[r²SCANh] KMgP in P4/nmm: E_form = -0.82 eV/atom
[DFT-r2SCAN] rhombohedral C4Li3Nb2Sc3 in No. 166: E_form = -0.53 eV/atom